Calculated properties

Crystal & Space group & System & Method & Remark & A_iso(²⁵Mg) [MHz] & Anisotropic ²⁵Mg hyperfine coupling constant b (A∥ = a + 2b) [MHz] \\
\hline
cubic MgO & Fm-3m, no. 225 & Ga-on-Mg substitution (GaMg), charge 0, spin 1/2, about Oh symmetry, nucleus: Mg with 6 O at 2.10 to 2.11 Å, 2.99 Å from the atom with the most spin, mean of 12 alike & PBEsol on HSE06 geometries & this charge is never the stable one; the isotropic part lacks core polarization & -1.78 & -0.08 \\